Simulation summary

Ta4TiAl3 (space group Fmmm), on the lattice of Zr4TiAl3; r2SCAN; ⟨d_NN⟩: 2.943 angstrom; avg. NN distance at the Ta site (12 neighbors): 3.040 angstrom
monoclinic MgZn2Cl6 (space group C2/m), same cell size and shape as MgMn2Cl6; r²SCAN+rVV10; ⟨d_NN⟩: 2.482 angstrom; avg. NN distance at the Zn site (6 neighbors): 2.484 angstrom